P-6m2 TaN(10-10) on Fm-3m Al(111) by r²SCAN+rVV10 -> work of separation per unit area 1.75 J m⁻², shortest distance across the interface 1.90 angstrom, contact potential difference Φ(TaN) − Φ(Al) 1.37 eV
Fm-3m ScN(100) on P-1 HfZrO4(001) [baddeleyite (001)], fit 2 by r²SCAN+rVV10 -> work of separation per unit area 1.72 J m⁻², shortest distance across the interface 2.02 angstrom, interface dipole (ID) -1.74 eV
LiPd(10-10) (P-6m2) on an InSe(0001) (R3m) substrate by r²SCAN+rVV10 (remark: this method failed a lab check: work of separation) -> work of separation per unit area 1.11 J m⁻²
Fm-3m ZrN(100) on P63/mmc Os(0001) by r²SCAN+rVV10 -> work of separation per unit area 2.96 J m⁻², shortest distance across the interface 2.33 angstrom, contact potential difference Φ(ZrN) − Φ(Os) -3.26 eV
BaTe(100) (Fm-3m) on a PbTe(110) (Fm-3m) substrate, lattice match 2 by r²SCAN+rVV10 -> work of separation per unit area 0.425 J m⁻², shortest distance across the interface 3.21 angstrom, interface dipole (ID) -0.553 eV
Pnma LaScO3(001) on Fm-3m PbS(110) by r²SCAN+rVV10 -> work of separation per unit area 1.08 J m⁻², shortest distance across the interface 2.29 angstrom, interface dipole (ID) -0.426 eV
Cu(100) (Fm-3m) on a PtAl(100) (P2$_1$3) substrate by r²SCAN+rVV10 -> work of separation per unit area 3.11 J m⁻², shortest distance across the interface 2.43 angstrom, contact potential difference Φ(Cu) − Φ(PtAl) 0.154 eV
Fm-3m K2S(111) on Immm CsS(010) by r²SCAN+rVV10 -> work of separation per unit area 0.190 J m⁻², shortest distance across the interface 3.44 angstrom, interface dipole (ID) -0.611 eV
CaSc$_2$O$_4$(001) (Pnma) on a ZrO$_2$(111) (Fm-3m) substrate by r²SCAN+rVV10 -> work of separation per unit area 1.48 J m⁻², shortest distance across the interface 2.09 angstrom, interface dipole (ID) -0.628 eV
TeO$_2$(101)–Pt(001) interface by r²SCAN+rVV10 (remark: this method failed a lab check: a work of adhesion's change between two substrates) -> interface separation energy 1.01 J m⁻², W$_{adh}$ (upper limit 2 × metal surface energy) 1.01 J m⁻², Young contact angle θ$_Y$ 127 °
ZrC(100) (Fm-3m) on a LuS(100) (Fm-3m) substrate by r²SCAN+rVV10 -> work of separation per unit area 1.39 J m⁻², shortest distance across the interface 2.52 angstrom, contact potential difference Φ(ZrC) − Φ(LuS) 1.65 eV
SnO$_2$(100) (P4$_2$/mnm) on a Rb$_2$PtS$_2$(001) (Immm) substrate by r²SCAN+rVV10 -> work of separation per unit area 0.713 J m⁻², shortest distance across the interface 2.72 angstrom, interface dipole (ID) 3.91 eV
Au(111) (Fm-3m) on a CrBr$_3$(0001) (R-3) substrate by r²SCAN+rVV10 (remark: this method failed a lab check: work of separation) -> work of separation per unit area 0.475 J m⁻²
TiO$_2$(101) (I4$_1$/amd) on a BeSe(110) (F-43m) substrate by r²SCAN+rVV10 -> work of separation per unit area 1.23 J m⁻², shortest distance across the interface 1.59 angstrom, interface dipole (ID) -0.940 eV
P63/mmc Zr(0001) on Pbam Ca2SnO4(010) by r²SCAN+rVV10 (remark: this method failed a lab check: work of separation) -> work of separation per unit area 4.58 J m⁻²
BaSnO$_3$(110) (Pm-3m) on a UO$_3$(110) (Pm-3m) substrate, lattice match 2 by r²SCAN+rVV10 -> work of separation per unit area 2.49 J m⁻², shortest distance across the interface 2.05 angstrom, interface dipole (ID) -0.257 eV